First-principles data

MgZnO2 in P-6m2, (11-20) surface, 7.0 Å film by r2SCAN meta-GGA => E_vac − E_VBM 4.93 eV
SnPtS2Te2 in P2/m by rev-vdW-DF2 (remark: doubtful) => a-axis length 5.703 Å
InGa5N6 in P3m1, Si(Ga) defect (site 1 of 5), dopant: Si, 20% by DFT (PBE) => calculated HOMO-LUMO gap 0.000 eV
AlBN2 in P3m1, neutral N vacancy (next to 1 Al and 3 B), 36-atom cell, from the pure elements by optB86b-vdW (remark: doubtful: it includes the strain energy of another functional's geometry) => E_f 5.05 eV
ordered CdS0.5Te0.5(11-20) surface in P3m1, film 6.5 angstroms in thickness by DFT (PBEsol) => electron affinity (EA) 3.89 eV
Pt2Pd2GeSn in Pmmm, In(Pd) defect, dopant: In, 25% by DFT (PBEsol) => mean density of states in a window of roughly ±0.4 eV centred on EF 0.364 states/eV per atom
marcasite iron ditelluride(010) surface, film 12.3 angstroms in thickness by DFT (PBEsol) (remark: doubtful) => surface energy per unit area 1.09 J m-2
SnGeSi2O8 in Cmmm, neutral Ge-on-Si antisite, 24-atom cell, from the pure elements by RPBE => E_f 2.49 eV
Sc2GaN3 in Immm, C(N) defect (site 1 of 2), substituted fraction x = 1/15 by DFT (PBEsol) (remark: doubtful) => net magnetic moment of the simulation cell (spin only) 0.244 μB, largest on-site spin moment 0.046 μB
AlN in F-43m, (110) surface, 18.6 Å film by r2SCAN+rVV10 => calculated Eg 3.27 eV [experiment: bulk AlN (zincblende, F-43m): band gap 5.34 eV]
Ti3W3C5 in Cm, neutral V(Ti) defect (site 1 of 2), 33-atom simulation cell, with respect to the elemental phases by r2SCAN+SOC (remark: doubtful: it includes the strain energy of another functional's geometry) => E_f 4.82 eV
In2AsSb in P3m1, (11-20) surface, 9.0 Å film by PBEsol+D3(BJ) => electron affinity (EA) 4.09 eV